Calculated properties

a parallel bilayer of MoSi2N4 in AbBcBbA BcCaCcB stacking, at +2% biaxial strain, sites lettered from the bottom, anions in capitals
functional: HSE06 on r2SCAN+rVV10 geometries
remark: not checked against measurements
⟨φ⟩_top − ⟨φ⟩_bottom (layer averages of the electrostatic potential at the atoms): 153.3 mV

bilayer of GaSe-type GaInTe2 (Te-In-Ga-Te from the bottom) on GaSe-type GaInTe2 (Te-Ga-In-Te from the bottom) in AbbA BccB stacking, site order: bottom to top, uppercase = anion
functional: rev-vdW-DF2 with spin-orbit coupling
remark: not checked against measurements
⟨φ⟩_top − ⟨φ⟩_bottom (layer averages of the electrostatic potential at the atoms): -36.9 mV